{"formula": "monoclinic NaLi3ZnTeO6", "sg": "C2", "xc": "r²SCAN", "electrons per atom (filled shells, Zn 3d)": 9.9, "band centre from the valence band top (filled shells, Zn 3d) [eV]": -4.10, "electrons per atom (filled shells, Te 5s)": 0.7, "band centre from the valence band top (filled shells, Te 5s) [eV]": -9.04, "electrons per atom (filled shells, Te 5p)": 1.3, "band centre from the valence band top (filled shells, Te 5p) [eV]": -5.17}
{"formula": "triclinic C9H12O4", "sg": "P-1", "xc": "r2SCAN+rVV10", "electrons per atom (filled shells, C 2p)": 2.7, "band centre from the valence band top (filled shells, C 2p) [eV]": -4.79, "electrons per atom (filled shells, H 1s)": 0.7, "band centre from the valence band top (filled shells, H 1s) [eV]": -5.29, "electrons per atom (filled shells, O 2p)": 4.6, "band centre from the valence band top (filled shells, O 2p) [eV]": -4.74}
{"formula": "KThCl5", "sg": "C2/c", "xc": "r2SCAN+rVV10", "electrons per atom (filled shells, K 3p)": 6.0, "band centre from the valence band top (filled shells, K 3p) [eV]": -11.17, "electrons per atom (filled shells, Th 6d)": 2.0, "electrons per atom (filled shells, Th 5f)": 0.6, "band centre from the valence band top (filled shells, Th 5f) [eV]": -0.80, "electrons per atom (filled shells, Cl 3p)": 5.4}
{"formula": "hexagonal La6PdSb2", "sg": "P-62m", "xc": "r2SCAN+rVV10", "electrons per atom (filled shells, Sb 5s)": 1.5, "band centre from the Fermi level (filled shells, Sb 5s) [eV]": -9.22, "electrons per atom (filled shells, Sb 5p)": 3.6, "band centre from the Fermi level (filled shells, Sb 5p) [eV]": -2.56}
{"formula": "C12H6Li2O4", "sg": "P21/c", "xc": "r2SCAN+rVV10", "electrons per atom (filled shells, H 1s)": 0.7, "band centre from the valence band top (filled shells, H 1s) [eV]": -5.78, "electrons per atom (filled shells, C 2p)": 2.7, "band centre from the valence band top (filled shells, C 2p) [eV]": -4.91, "electrons per atom (filled shells, O 2p)": 4.8, "band centre from the valence band top (filled shells, O 2p) [eV]": -3.36}
{"formula": "monoclinic RbAg2F7", "sg": "C2/c", "xc": "r²SCAN", "electrons per atom (filled shells, Rb 4p)": 6.0, "band centre from the valence band top (filled shells, Rb 4p) [eV]": -6.94, "electrons per atom (filled shells, Ag 4d)": 8.9, "band centre from the valence band top (filled shells, Ag 4d) [eV]": -3.19, "electrons per atom (filled shells, F 2p)": 5.6, "band centre from the valence band top (filled shells, F 2p) [eV]": -2.30}
{"formula": "Sr3Rh4Sn4", "sg": "I-43m", "xc": "r²SCAN", "electrons per atom (filled shells, Rh 4d)": 8.5, "band centre from the Fermi level (filled shells, Rh 4d) [eV]": -2.41, "electrons per atom (filled shells, Sn 5s)": 1.5, "band centre from the Fermi level (filled shells, Sn 5s) [eV]": -7.70, "electrons per atom (filled shells, Sn 5p)": 3.0, "band centre from the Fermi level (filled shells, Sn 5p) [eV]": -2.67}
{"formula": "MnCo2", "sg": "Fd-3m", "xc": "r²SCAN", "electrons per atom (filled shells, Mn 3d)": 5.7, "band centre from the Fermi level (filled shells, Mn 3d) [eV]": -2.58, "electrons per atom (filled shells, Co 3d)": 7.8, "band centre from the Fermi level (filled shells, Co 3d) [eV]": -2.97}
{"formula": "trigonal ordered Cd0.25Zn0.75O", "sg": "P3m1", "xc": "r²SCAN", "electrons per atom (filled shells, Cd 4d)": 9.9, "band centre from the valence band top (filled shells, Cd 4d) [eV]": -6.94, "electrons per atom (filled shells, Zn 3d)": 9.9, "band centre from the valence band top (filled shells, Zn 3d) [eV]": -4.67, "electrons per atom (filled shells, O 2p)": 5.4, "band centre from the valence band top (filled shells, O 2p) [eV]": -2.88}
{"formula": "orthorhombic MgHf2TiN4", "sg": "Imma", "xc": "r²SCAN", "electrons per atom (filled shells, Hf 5d)": 2.2, "band centre from the Fermi level (filled shells, Hf 5d) [eV]": -5.06, "electrons per atom (filled shells, Ti 3d)": 2.5, "band centre from the Fermi level (filled shells, Ti 3d) [eV]": -3.58, "electrons per atom (filled shells, N 2p)": 4.3, "band centre from the Fermi level (filled shells, N 2p) [eV]": -5.03}
{"formula": "monoclinic Ac2MgCrO6", "sg": "P2_1/c", "xc": "r2SCAN+U", "electrons per atom (filled shells, O 2p)": 4.9, "band centre from the valence band top (filled shells, O 2p) [eV]": -2.59}
{"formula": "tetragonal TiRh5Si", "sg": "P4/mmm", "xc": "r²SCAN", "electrons per atom (filled shells, Ti 3d)": 2.7, "band centre from the Fermi level (filled shells, Ti 3d) [eV]": -2.21, "electrons per atom (filled shells, Rh 4d)": 8.3, "band centre from the Fermi level (filled shells, Rh 4d) [eV]": -2.72, "electrons per atom (filled shells, Si 3p)": 2.7, "band centre from the Fermi level (filled shells, Si 3p) [eV]": -4.13}
{"formula": "rhombohedral Sc4Rh2PtGa", "sg": "R-3m", "xc": "r²SCAN", "electrons per atom (filled shells, Ga 4s)": 1.3, "band centre from the Fermi level (filled shells, Ga 4s) [eV]": -6.79, "electrons per atom (filled shells, Ga 4p)": 2.6, "band centre from the Fermi level (filled shells, Ga 4p) [eV]": -2.60}
{"formula": "stannite Cu2CoGeSe4", "xc": "r²SCAN", "electrons per atom (filled shells, Ge 4p)": 2.2, "electrons per atom (filled shells, Se 4p)": 4.7, "band centre from the valence band top (filled shells, Se 4p) [eV]": -3.82}
{"formula": "Y2PdSi2", "sg": "C2/m", "xc": "r²SCAN", "electrons per atom (filled shells, Y 4d)": 2.1, "band centre from the Fermi level (filled shells, Y 4d) [eV]": -2.30, "electrons per atom (filled shells, Pd 4d)": 9.2, "band centre from the Fermi level (filled shells, Pd 4d) [eV]": -3.72, "electrons per atom (filled shells, Si 3p)": 3.0, "band centre from the Fermi level (filled shells, Si 3p) [eV]": -2.86}
{"formula": "monoclinic C8H24Br2N4", "sg": "P2_1/c", "xc": "r2SCAN+rVV10", "electrons per atom (filled shells, C 2p)": 3.0, "band centre from the valence band top (filled shells, C 2p) [eV]": -4.96, "electrons per atom (filled shells, H 1s)": 0.7, "band centre from the valence band top (filled shells, H 1s) [eV]": -5.60, "electrons per atom (filled shells, N 2p)": 3.9, "band centre from the valence band top (filled shells, N 2p) [eV]": -5.92}